At the r2SCAN on HSE06 geometries level, N on B's site next to O on N's site in h-BN in P63/mmc (at the measured lattice, charge 0, spin 1/2, about Cs symmetry, nucleus: B with 3 N at 1.43 to 1.44 Å, 2.43 Å from the atom with the most spin, mean of 2 alike) shows a ¹¹B quadrupolar coupling constant CQ of 3.65 MHz and a net unpaired spin inside the atomic Voronoi polyhedron of 0.021 electrons.